[DD-RSH-CAM] ordered inverse spinel dizinc stannate in P4122, interstitial molybdenum atom (remark: the guest may have taken a host atom's site; this charge state isn't settled): nearest-neighbour Mo–O distance, charge state +4 = 1.93 Å, nearest-neighbour Mo–O distance, charge state +3 = 2.06 Å
[DD-RSH-CAM] monoclinic zirconium(IV) oxide in P21/c, interstitial molybdenum atom: nearest-neighbour Mo–O distance, charge state -1 = 2.10 Å, nearest-neighbour Mo–O distance, charge state -2 = 2.14 Å
[HSE06] rutile germanium(IV) oxide, interstitial molybdenum atom (remark: this charge state isn't settled): nearest-neighbour Mo–O distance, charge state +6 = 1.75 Å, nearest-neighbour Mo–O distance, charge state +5 = 1.75 Å, nearest-neighbour Mo–O distance, charge state +4 = 1.82 Å, nearest-neighbour Mo–O distance, charge state +3 = 1.89 Å, nearest-neighbour Mo–O distance, charge state +2 = 1.95 Å